Within r2SCAN meta-GGA, La11In6Ge4 [I4/mmm] is found to have a computed band gap of 0.00 eV.